When the As(Ga)-Ga(As) associate in zinc-blende GaAs [F-43m, #216] (charge -1, spin 1/2, about C3v symmetry, nucleus: As with 4 Ga at 2.45 to 2.46 Å, 3.93 Å from the atom with the most spin, mean of 6 alike) is calculated with PBEsol on HSE06 geometries (remark: this charge is never the stable one; rough, as it's sensitive to the k-mesh), the quadrupole coupling eQVzz/h of ⁷⁵As is 6.65 MHz.

When As on N's site next to Mn on Ga's site in wurtzite GaN [P63mc] (charge -1, spin 5/2, about C3v symmetry, nucleus: As with 3 Ga at 2.25 Å and 1 Mn at 2.35 Å, part of the defect, 2.35 Å from the atom with the most spin) is calculated with DD-PBE0 on HSE06 geometries, the quadrupole coupling eQVzz/h of ⁷⁵As is -43.3 MHz and the net spin on the atom (in its Voronoi cell) is 0.055 electrons.